Simulation summary

formula, system, method, remark, result
amorphous oxide of In and Ga in the atomic ratio 1:2, "O atom (bonded to 1 In and 2 Ga at 1.85 to 2.16 Å) (the higher in coupling of 2 such), quenched, defect-free, sample ID 6", LAK on r2SCAN geometries, such values missed their lab check; a learned potential made the glass, C_Q (e²qQ/h) of ¹⁷O 4.31 MHz
amorphous oxide with a metal composition of In:Ga:Zn = 10:1:1, "O atom (bonded to 4 In; 3.33 Å from the defect) at interstitial H (charge +1; as a hydroxyl; nearest metals In at 2.7 Å, In at 2.7 Å, In at 2.9 Å, Zn at 3.1 Å and In at 3.1 Å)", HSE06 on r2SCAN geometries, such values missed their lab check; a learned potential made the glass, C_Q (e²qQ/h) of ¹⁷O -1.66 MHz
amorphous oxide with a metal composition of In:Ga:Zn = 3:2:1, "O atom (bonded to 2 In and 1 Ga; 3.16 Å from the defect) at an O vacancy holding two H (charge +2; as one H on metal and a hydroxyl; the missing O was bonded to 2 In and 1 Ga; nearest metals In at 2.0 Å, In at 2.1 Å, Ga at 2.8 Å, Ga at 3.0 Å and Ga at 3.4 Å)", LAK on r2SCAN geometries, such values missed their lab check; a learned potential made the glass, C_Q (e²qQ/h) of ¹⁷O 3.38 MHz
amorphous oxide with a metal composition of In:Ga:Zn = 3:1:1, "O atom (bonded to 4 In at 2.12 to 2.37 Å), quenched, defect-free, sample ID 7", r2SCAN with semicore states, such values missed their lab check; a learned potential made the glass, C_Q (e²qQ/h) of ¹⁷O -2.12 MHz
amorphous oxide of In and Zn in the atomic ratio 5:1, "O atom (bonded to 2 In and 2 Zn at 2.09 to 2.17 Å), quenched, defect-free, sample ID 3", LAK on r2SCAN geometries, such values missed their lab check; a learned potential made the glass, C_Q (e²qQ/h) of ¹⁷O 2.89 MHz
amorphous oxide of Ga and Zn in the atomic ratio 5:1, "O atom (bonded to 3 Ga; 2.80 Å from the defect) at an O vacancy with one H 2.1 Å away (charge -1; as H on metal; the missing O was bonded to 3 Ga; the metals nearest to the vacant site are Ga at 1.5 Å, Ga at 1.7 Å, Ga at 2.5 Å, Ga at 3.5 Å and Zn at 3.5 Å)", LAK on r2SCAN geometries, such values missed their lab check; a learned potential made the glass; metals trap two of the electrons, C_Q (e²qQ/h) of ¹⁷O 3.88 MHz
amorphous oxide of In and Zn in the atomic ratio 1:2, "O atom (of a hydroxyl; neighbours Zn at 2.02 Å (which has 4 O), In at 2.15 Å (6 O), In at 2.26 Å (6 O); H at 1.003 Å; 1.0 Å from the defect) at interstitial H (charge +1; as a hydroxyl; nearest metals Zn at 2.2 Å, Zn at 2.5 Å, In at 2.6 Å, In at 2.6 Å and In at 2.8 Å)", HSE06 on r2SCAN geometries, such values missed their lab check; a learned potential made the glass, C_Q (e²qQ/h) of ¹⁷O -4.17 MHz; electric-field-gradient (EFG) asymmetry η 0.42
amorphous In-Ga-Zn oxide (In:Ga:Zn = 2:1:1), "O atom (bonded to 2 In and 2 Zn; 3.33 Å from the defect) at an O vacancy (charge +2; the missing O was bonded to 1 In, 2 Ga and 1 Zn; nearest metals In at 1.9 Å, Ga at 2.2 Å, Zn at 2.2 Å, Ga at 2.3 Å and Zn at 2.9 Å)", LAK on r2SCAN geometries, such values missed their lab check; a learned potential made the glass, C_Q (e²qQ/h) of ¹⁷O 3.16 MHz